First-principles data

MgPt<sub>9</sub>Sc<sub>2</sub> (space group P4/mmm, tetragonal); r2SCAN; mean Bader charge (Sc): 1.72 e; mean Bader charge (Mg): 1.66 e; mean Bader charge (Pt): -0.57 e
CuMgScSe3 (space group P21/m); r2SCAN; mean Bader charge (Cu): 0.24 e; mean Bader charge (Mg): 1.70 e; mean Bader charge (Sc): 1.78 e; mean Bader charge (Se): -1.24 e
Ba3Mg7Ag4 (space group C2/m); r2SCAN; mean Bader charge (Ba): 1.09 e; mean Bader charge (Mg): 0.86 e; mean Bader charge (Ag): -2.33 e
K6Ge2O7 (space group P21/c); r2SCAN; mean Bader charge (K): 0.84 e; mean Bader charge (Ge): 2.36 e; mean Bader charge (O): -1.39 e
Rh3PtB (space group C2/m); r2SCAN; mean Bader charge (Rh): -0.02 e; mean Bader charge (Pt): -0.21 e; mean Bader charge (B): 0.26 e
ordered Rb<sub>0.5</sub>K<sub>0.5</sub>HgCl<sub>3</sub> (space group C2/c, monoclinic); r²SCAN+rVV10; mean Bader charge (Rb): 0.87 e; mean Bader charge (K): 0.84 e; mean Bader charge (Hg): 0.90 e; mean Bader charge (Cl): -0.59 e
ScGaAl (space group Immm); r2SCAN; mean Bader charge (Sc): 1.37 e; mean Bader charge (Ga): -1.60 e; mean Bader charge (Al): 0.23 e
GeO (space group Pbcm, orthorhombic); r²SCAN+rVV10; mean Bader charge (Ge): 1.31 e; mean Bader charge (O): -1.31 e
Zn2InTeO6 (space group C2/c); r2SCAN; mean Bader charge (Zn): 1.34 e; mean Bader charge (In): 1.96 e; mean Bader charge (Te): 2.81 e; mean Bader charge (O): -1.24 e
Ge<sub>4</sub>Ni<sub>4</sub>Sr (space group I4/m, tetragonal); r2SCAN; mean Bader charge (Sr): 1.44 e; mean Bader charge (Ni): -0.36 e; mean Bader charge (Ge): 0.00 e
Ca<sub>2</sub>O<sub>6</sub>TaW (space group P2<sub>1</sub>/m, monoclinic); r²SCAN+U; mean Bader charge (Ca): 1.60 e; mean Bader charge (Ta): 2.95 e; mean Bader charge (W): 2.06 e; mean Bader charge (O): -1.37 e
Nb<sub>2</sub>PtSe<sub>6</sub> (space group C2/m, monoclinic); r²SCAN+rVV10; mean Bader charge (Pt): 0.19 e; mean Bader charge (Nb): 1.56 e; mean Bader charge (Se): -0.55 e
Na2RaSn (space group Pmmn); r2SCAN; mean Bader charge (Na): 0.71 e; mean Bader charge (Ra): 1.12 e; mean Bader charge (Sn): -2.54 e
Al<sub>4</sub>Sn<sub>9</sub>Sr<sub>7</sub> (space group Fmm2, orthorhombic); r2SCAN; mean Bader charge (Sr): 1.37 e; mean Bader charge (Al): 0.85 e; mean Bader charge (Sn): -1.44 e
AgCu<sub>2</sub>Pd<sub>6</sub> (space group P-6m2, hexagonal); r2SCAN; mean Bader charge (Pd): -0.10 e; mean Bader charge (Cu): 0.24 e; mean Bader charge (Ag): 0.12 e
Nb<sub>2</sub>Pd<sub>3</sub>Ru<sub>3</sub> (space group Pmmm, orthorhombic); r2SCAN; mean Bader charge (Nb): 1.41 e; mean Bader charge (Ru): -0.38 e; mean Bader charge (Pd): -0.56 e
GaSeSn (space group R-3m, rhombohedral); r²SCAN+rVV10; mean Bader charge (Ga): 0.76 e; mean Bader charge (Sn): -0.03 e; mean Bader charge (Se): -0.73 e
Ag12AlSn3 (space group P4/mmm); r2SCAN; mean Bader charge (Ag): -0.15 e; mean Bader charge (Al): 0.99 e; mean Bader charge (Sn): 0.25 e
FLi<sub>2</sub>NiO<sub>4</sub>P (space group Pnma, orthorhombic); r²SCAN+U; mean Bader charge (Li): 0.91 e; mean Bader charge (Ni): 1.41 e; mean Bader charge (P): 3.88 e; mean Bader charge (O): -1.57 e; mean Bader charge (F): -0.83 e
Nb<sub>6</sub>SnV (space group Pm-3, cubic); r2SCAN; mean Bader charge (Nb): 0.15 e; mean Bader charge (V): 0.20 e; mean Bader charge (Sn): -1.09 e
ordered SrAgAs<sub>0.5</sub>P<sub>0.5</sub> (space group P-6m2, hexagonal); r2SCAN; mean Bader charge (Sr): 1.45 e; mean Bader charge (Ag): -0.23 e; mean Bader charge (As): -1.17 e; mean Bader charge (P): -1.27 e
Cd<sub>2</sub>NaO<sub>4</sub>Tl (space group I4/mmm, tetragonal); r2SCAN; mean Bader charge (Na): 0.86 e; mean Bader charge (Tl): 1.50 e; mean Bader charge (Cd): 1.25 e; mean Bader charge (O): -1.22 e
MgO<sub>5</sub>Se<sub>2</sub> (space group Pbcn, orthorhombic); r2SCAN; mean Bader charge (Mg): 1.78 e; mean Bader charge (Se): 2.12 e; mean Bader charge (O): -1.20 e
MgNa<sub>2</sub>S<sub>6</sub>Sn<sub>2</sub> (space group C2/m, monoclinic); r2SCAN; mean Bader charge (Na): 0.87 e; mean Bader charge (Mg): 1.70 e; mean Bader charge (Sn): 1.73 e; mean Bader charge (S): -1.15 e
AuH<sub>3</sub>Na (space group P-1, triclinic); r²SCAN+rVV10; mean Bader charge (Na): 0.86 e; mean Bader charge (Au): -0.14 e; mean Bader charge (H): -0.24 e
CaCu<sub>3</sub>Zn<sub>2</sub> (space group P6/mmm, hexagonal); r2SCAN; mean Bader charge (Ca): 1.39 e; mean Bader charge (Cu): -0.36 e; mean Bader charge (Zn): -0.15 e
BCaPt<sub>3</sub> (space group P-6m2, hexagonal); r2SCAN; mean Bader charge (Ca): 1.41 e; mean Bader charge (Pt): -0.61 e; mean Bader charge (B): 0.42 e
B<sub>2</sub>Br<sub>8</sub>RbTl (space group R-3, rhombohedral); r²SCAN+rVV10; mean Bader charge (Rb): 0.87 e; mean Bader charge (Tl): 0.75 e; mean Bader charge (B): 1.53 e; mean Bader charge (Br): -0.59 e
LiMgPd2Al2 (space group P-3m1); r2SCAN; mean Bader charge (Li): 0.83 e; mean Bader charge (Mg): 1.57 e; mean Bader charge (Pd): -2.50 e; mean Bader charge (Al): 1.29 e
Ir<sub>2</sub>MnPt (space group P4/mmm, tetragonal); r2SCAN; mean Bader charge (Mn): 1.07 e; mean Bader charge (Ir): -0.31 e; mean Bader charge (Pt): -0.46 e
ZnIn2Ga6 (space group P2/m); r2SCAN; mean Bader charge (Zn): 0.04 e; mean Bader charge (In): 0.17 e; mean Bader charge (Ga): -0.06 e
Br<sub>2</sub>Gd<sub>2</sub>Si (space group P-3m1, trigonal); r²SCAN+rVV10; mean Bader charge (Gd): 1.69 e; mean Bader charge (Si): -1.92 e; mean Bader charge (Br): -0.73 e